First-principles data

A cadmium-for-aluminum substitution (CdAl) (site 1 of 2) in ordered In<sub>0.75</sub>Al<sub>0.25</sub>As (Pm) (1 in 4) was studied in TM (remark: doubtful), where its calculated largest E<sub>g</sub> near the Fermi energy equals 0.274 eV.
MgCd<sub>3</sub>S<sub>2</sub>Se<sub>2</sub> (Amm2) was studied in DD-r2SCANH, where its calculated largest E<sub>g</sub> near the Fermi energy equals 2.662 eV and its calculated HOMO-LUMO energy gap ΔE<sub>HL</sub> equals 2.662 eV.
InPb2I5 (Fmmm) was studied in DD-RSH-CAM, where its calculated largest E<sub>g</sub> near the Fermi energy equals 2.636 eV and its calculated HOMO-LUMO energy gap ΔE<sub>HL</sub> equals 2.636 eV.
Within r2SCAN+D4, an oxygen-for-chlorine substitution (OCl) in K<sub>4</sub>HClBr<sub>2</sub> (P2/m) (1 in 4) is found to have a calculated largest E<sub>g</sub> near the Fermi energy of 3.357 eV and a calculated HOMO-LUMO energy gap ΔE<sub>HL</sub> of 1.004 eV.
In the lab, undoped LiNbO3 (R3c) shows a band gap of 3.9 eV. A platinum-for-niobium substitution (PtNb) in ferroelectric lithium niobate (R3c) (1 in 8) was studied in DFT-HSE06, where its calculated largest E<sub>g</sub> near the Fermi energy equals 2.134 eV, its calculated HOMO-LUMO energy gap ΔE<sub>HL</sub> equals 0.932 eV, its net μ<sub>spin</sub> per cell equals 1 Bohr magnetons and its largest local magnetic moment (spin contribution) equals 0.412 Bohr magnetons.
A neutral cadmium-on-mercury antisite defect (CdHg) (next to 3 S and 1 Te) in Cd<sub>2</sub>Hg<sub>2</sub>S<sub>3</sub>Te (Pm) (32-atom cell) was studied in r2SCAN0, where its calculated largest E<sub>g</sub> near the Fermi energy equals 1.474 eV and its calculated HOMO-LUMO energy gap ΔE<sub>HL</sub> equals 1.474 eV.
Within DFT-r2SCAN, a magnesium-for-calcium substitution (MgCa) in CaRuO<sub>4</sub> (I4<sub>1</sub>/amd) (1 in 6) is found to have a calculated largest E<sub>g</sub> near the Fermi energy of 1.014 eV and a calculated HOMO-LUMO energy gap ΔE<sub>HL</sub> of 1.014 eV.
Within HSE06+D3(BJ), Zr<sub>2</sub>SnS<sub>6</sub> (P-3m1) is found to have a calculated largest E<sub>g</sub> near the Fermi energy of 1.718 eV and a calculated HOMO-LUMO energy gap ΔE<sub>HL</sub> of 1.718 eV.
A tellurium-for-arsenic substitution (TeAs) in Ba<sub>2</sub>Ca<sub>2</sub>As<sub>2</sub>O (I4/mmm) (1 in 10) was studied in r2SCAN+D3(BJ)-ATM, where its calculated largest E<sub>g</sub> near the Fermi energy equals 0.848 eV and its calculated HOMO-LUMO energy gap ΔE<sub>HL</sub> equals 0.000 eV.
sodium bifluoride (NaHF<sub>2</sub>) (Pnnm) was studied in DFT-r2SCAN, where its calculated largest E<sub>g</sub> near the Fermi energy equals 8.176 eV and its calculated HOMO-LUMO energy gap ΔE<sub>HL</sub> equals 8.176 eV.
Within HISS, a neutral Se vacancy (next to 4 Hg) in CdHg5Se2Te4 (Cm) (36-atom cell) is found to have a calculated largest E<sub>g</sub> near the Fermi energy of 0.913 eV and a calculated HOMO-LUMO energy gap ΔE<sub>HL</sub> of 0.913 eV.
Within DFT-r2SCAN, a selenium-for-tellurium substitution (SeTe) (site 2 of 3) in BaLaCuTe<sub>3</sub> (Pnma) (4.17% Se) is found to have a calculated largest E<sub>g</sub> near the Fermi energy of 1.062 eV and a calculated HOMO-LUMO energy gap ΔE<sub>HL</sub> of 1.062 eV.